{"formula": "1T-HfS2", "sg": "P-3m1", "measured": "band gap = 2.0 eV (indirect)", "xc": "LDA (VWN)", "computed band gap [eV]": 0.87}
{"formula": "Co3Al", "sg": "Fm-3m, No. 225", "xc": "PBEsol+DMFT", "highest long-lived on-site d-electron moment in the paramagnetic (PM) phase [μ_B]": 1.591, "maximum equal-time d-shell moment [μ_B]": 1.868, "m*/m_band": 5.217}
{"formula": "Rb2NaRhI4Br2", "sg": "C2/m, No. 12", "xc": "optB88-vdW", "remark": "doubtful", "conduction-band effective mass [mₑ]": 0.90}
{"formula": "LiInSnTe3Se", "sg": "P1, No. 1", "xc": "HSE06", "volume [Å^3/atom]": 33.6}
{"formula": "AgRhSe2", "sg": "R-3m, No. 166", "xc": "PBEsol", "volume [Å^3/atom]": 18.7}
{"formula": "Ga4BAs5", "sg": "I-4m2", "xc": "HSE06", "lattice parameter a [Å]": 3.868, "c [Å]": 27.93, "ρ_calc [g/cm^3]": 5.281, "average nearest-neighbour interatomic distance [Å]": 2.367}
{"formula": "Ba3Lu4O9", "sg": "R32", "xc": "PBEsol", "conduction-band effective mass [mₑ]": 0.48}
{"formula": "Lu2SiSe", "sg": "P4/mmm, No. 123", "xc": "PET-OMat-S (machine-learned potential)", "remark": "without LO-TO splitting", "highest optical phonon frequency at Γ [cm^-1]": 269}
{"formula": "Rb2CdO2", "sg": "I4/mmm, No. 139", "xc": "PBEsol", "K_0 [GPa]": 28}
{"formula": "V4C3", "sg": "Cmmm, No. 65", "xc": "PET-MAD-S 1.6 (machine-learned potential)", "volume [Å^3/atom]": 9.8}
{"formula": "MoSiGe", "sg": "P3212, No. 153", "xc": "HSE06", "volume [Å^3/atom]": 14.0}
{"formula": "cubic rubidium calcium tribromide", "xc": "PBEsol", "computed minimum direct energy gap [eV]": 4.340}
{"formula": "Hf2Pt2GaSb", "sg": "I-42d, No. 122", "xc": "r²SCAN", "softest optical mode frequency at q = 0 (negative if unstable) [cm^-1]": 95.66, "Tr(κ_L)/3 at 300 K [W/mK]": 11.93, "phonon thermal conductivity perpendicular to the c-axis at 300 K [W/mK]": 12.16, "κ_L along the c axis at 300 K [W/mK]": 11.46, "isotopically pure lattice thermal conductivity κ_pure at 300 K, averaged over x, y and z [W/mK]": 12.04}
{"formula": "SrPbAlTaO6", "sg": "F-43m", "xc": "r²SCAN", "harmonic mean of the directional hole effective masses [mₑ]": 0.972, "highest Gamma-point phonon wavenumber of the calculated cell [cm^-1]": 852.7}
{"formula": "YRu2GeSi", "sg": "I4mm, No. 107", "xc": "PET-OMat-S (machine-learned potential)", "volume [Å^3/atom]": 17.3}
{"formula": "RuGe2", "sg": "C2/m, No. 12", "case": "P = 20 GPa", "xc": "WC", "density of states within about 0.2 eV of the Fermi energy [states/eV per atom]": 0.193}